Calculated properties

With GGA-PBEsol, we obtain for ordered CaSe<sub>0.25</sub>Te<sub>0.75</sub> in Cmmm an average volume per atom of 29.7 Å³ per atom.
With GGA-PBEsol, we obtain for HfZrCSe in P-6m2 an average volume per atom of 15.7 Å³ per atom.